DFT results

La8Pt5AuPb2 (space group Fmm2) by HSE06 (remark: doubtful: it includes the strain energy of another functional's geometry) → mixing enthalpy with respect to Pmm2 La4Au3Pb and Pmm2 La4Pt3Pb 8.033 meV per atom
La4PtAu2Pb (space group Cm) by HSE06 (remark: doubtful: it includes the strain energy of another functional's geometry) → mixing enthalpy with respect to Pmm2 La4Au3Pb and Pmm2 La4Pt3Pb 2.721 meV per atom